First-principles data

BLYP predicts that MgCd2HgS2Se2 (space group #6) has a Cd3HgS2Se2–Mg3HgS2Se2 mixing energy (Pmm2 endmembers as reference) of 2.960 meV per atom.